Computed values

Stillinger-Weber (force field) predicts that Zn$_8$S$_5$Se$_3$ in P3m1 (biaxial ε$_∥$ = -2%, (0001) plane) has an average volume per atom of 20.5 Å^3/atom.

hybrid DFT (HSE06) predicts that TiZrI$_8$ in C2 has a calculated E$_g$ of 1.88 eV.

CHGNet 0.3.0+D3(BJ) (machine-learned potential) gives V$_4$BiLiO$_{12}$ in P$\bar{1}$ (under an applied pressure of 10 GPa) an average volume per atom of 10.5 Å^3/atom.

DFT (r2SCAN) predicts that GaMnCa$_2$O$_5$ in Cc has a largest local spin magnetic moment μ$_{spin}$ of 3.750 μB.

DFT (PBEsol) gives ScYSi$_2$O$_7$ in C2/c (C2-type order, 33% pairs of dissimilar atoms) a D$_{calc}$ of 3.721 g/cm³, a mean nearest-neighbor separation of 1.729 angstrom, a lattice parameter a of 10.29 angstrom, a b-axis lattice constant of 8.767 angstrom, a lattice constant c of 6.688 angstrom and a β (conventional cell) of 116.7 °.

DFT (PBE) gives Nb$_2$CN in P$\bar{3}$m1 (P$\bar{3}$m1-type order, 25% pairs of dissimilar atoms) a calculated E$_g$ of 0.00 eV.

HSE06@PBE gives Al$_3$P$_2$As in Imm2 a calculated E$_g$ of 2.18 eV.

DFT (PBEsol) gives Ga3AlAs4 in R3m (+4.5% uniaxial strain along [1-100]) (remark: doubtful: the gap is so narrow that the bands may be inverted) an effective mass of electrons of 0.03 m0.